w-Al0.75Sc0.25N with 6.25% Si and 2.08% compensating vacancies on the cation sublattice, 0 GPa, one Al32Sc12Si3N48 quasirandom supercell, spatially uniform +P to −P switching through P6_3/mmc
functional: r2SCAN+rVV10
transition-state cell volume normalized per cation site: 21.13 Å3
c/a ratio at the saddle point: 1.276
calculated bandgap energy (at the transition state): 2.36 eV

magnesium-substituted zincblende Al0.75Sc0.25N with a cation-site dopant fraction of 6.25% balanced by vacancies at 2.08% of the nitrogen positions, relaxed lattice parameters and positions (zero stress), one Al33Sc12Mg3N47 SQS, no configurational averaging
functional: r2SCAN+rVV10
average volume per cation: 22.92 Å3

polar orthorhombic (Pca21) Hf0.5Zr0.5O2 with uncompensated vacancies on 3.12% of the O sites, stress-free, one quasi-random Hf16Zr16O62 cell, uniform polarization reversal with the polar and spacer layers swapping roles
functional: r2SCAN+rVV10
transition-state cell volume normalized per cation site: 33.45 Å3
calculated bandgap energy (at the transition state): 1.38 eV

polar orthorhombic (Pca21) Hf0.5Zr0.5O2 with Mg on 3.12% of the cation sites and compensating vacancies on 1.56% of the O sites, (001) film at -2% biaxial strain, one quasi-random Zr16Hf15MgO63 cell, uniform polarization reversal with oxygen crossing the cation planes, through Pbcm
functional: r2SCAN+rVV10
transition-state cell volume normalized per cation site: 32.43 Å3
calculated bandgap energy (at the transition state): 3.89 eV

Lu-doped layered hexagonal AlN (33.3% of cation sites, layers held flat), in-plane cell vectors of the wurtzite phase's (0001) plane scaled by -3% biaxial strain, one special quasi-random Al32Lu16N48 cell
functional: r2SCAN+rVV10
average volume per cation: 22.79 Å3
lattice constant ratio (c/a): 1.588
average in-plane normal stress, (σ1 + σ2)/2, tension positive: -32.8 GPa

P42/nmc tetragonal HfO2, Mg on 3.12% of cation sites, compensating O vacancies on 1.56% of O sites, Hf31MgO63 SQS supercell, one configuration, matched to the polar phase's (001) plane at -3% biaxial strain, own lowest-energy orientation
functional: r2SCAN+rVV10
remark: the tetragonal cell is distorted, and is tetragonal only on average
average volume per cation: 32.23 Å3
average in-plane normal stress, (σ1 + σ2)/2, tension positive: -10.2 GPa

Ce-alloyed polar Pca2₁ Hf0.5Zr0.5O2 with Ce on 6.25% of cation sites, (111) thin film under 0% biaxial strain, one quasirandom Hf15Zr15Ce2O64 supercell
functional: r2SCAN+rVV10
average volume per cation: 34.02 Å3
mean polar displacement of the anions from their fluorite sites: 0.279 Å
average in-plane normal stress, (σ1 + σ2)/2, tension positive: 0.3 GPa

wurtzite ZnO doped with 50% Mg on the cation sites, (0001) thin film under +2% biaxial strain, one quasirandom Zn24Mg24O48 supercell
functional: r2SCAN+rVV10
average volume per cation: 23.72 Å3
lattice constant ratio (c/a): 1.508
average internal structural parameter u: 0.3988
average in-plane normal stress, (σ1 + σ2)/2, tension positive: 3.4 GPa

layered hexagonal (held flat) Al0.83Sc0.17N with In on 2.08% of the cation sites, stress-free, one quasi-random Al39Sc8InN48 cell
functional: r2SCAN+rVV10
average volume per cation: 20.80 Å3
lattice constant ratio (c/a): 1.257

polar orthorhombic (Pca21) ZrO2 with Ge on 3.12% of the cation sites and uncompensated vacancies on 3.12% of the O sites, stress-free, one quasi-random Zr31GeO62 cell, uniform polarization reversal through the tetragonal structure
functional: r2SCAN+rVV10
transition-state cell volume normalized per cation site: 34.08 Å3
calculated bandgap energy (at the transition state): 1.83 eV

Zn+Nb co-substituted GaN in the zinc blende structure (cation site fractions: Zn 16.7%, Nb 8.33%), relaxed lattice parameters and positions (zero stress), one Ga36Zn8Nb4N48 SQS, no configurational averaging
functional: r2SCAN+rVV10
average volume per cation: 23.35 Å3

layered hexagonal (held flat) GaN with Sc on 33.3% of the cation sites, clamped to the wurtzite phase's (0001) plane at -1% biaxial strain, one quasi-random Ga32Sc16N48 cell
functional: r2SCAN+rVV10
average volume per cation: 22.73 Å3
lattice constant ratio (c/a): 1.507
average in-plane normal stress, (σ1 + σ2)/2, tension positive: -25.7 GPa

non-polar orthorhombic (Pbcn) HfO2 with Al on 6.25% of the cation sites, compensating vacancies on 1.56% of the O sites and uncompensated vacancies on 1.56% of the O sites, stress-free, one quasi-random Hf30Al2O62 cell
functional: r2SCAN+rVV10
average volume per cation: 35.60 Å3

polar orthorhombic Hf0.5Zr0.5O2 (space group Pca2_1) with 3.12% of the cations replaced by Lu and 3.12% by Ta, unstressed, a single quasi-random Hf15Zr15LuTaO64 supercell, uniform P reversal in which polar and spacer layers trade places
functional: r2SCAN+rVV10
remark: another path to the same state is lower
transition-state cell volume normalized per cation site: 35.79 Å3
calculated bandgap energy (at the transition state): 4.62 eV

tetragonal P42/nmc phase of ZrO2 with Al (6.25% of cation sites) and Sc (6.25% of cation sites), charge-balanced by vacancies on 3.12% of the O sublattice, relaxed lattice parameters and positions (zero stress), one Zr28Al2Sc2O62 SQS, no configurational averaging
functional: r2SCAN+rVV10
remark: the tetragonal cell is distorted, and is tetragonal only on average
average volume per cation: 33.25 Å3

magnesium-doped ZrO2 in the polar Pca2_1 phase, Mg on 3.12% of cation sites with compensating V_O on 1.56% of O sites, Zr31MgO63 SQS supercell, one configuration, matched to the polar phase's (001) plane at +1% biaxial strain, own lowest-energy orientation
functional: r2SCAN+rVV10
average volume per cation: 34.18 Å3
average in-plane normal stress, (σ1 + σ2)/2, tension positive: 2.3 GPa